DFT results

r²SCAN run on AgCu2Pt (I4/mmm, tetragonal) finished: ΔHf = -0.06 eV atom⁻¹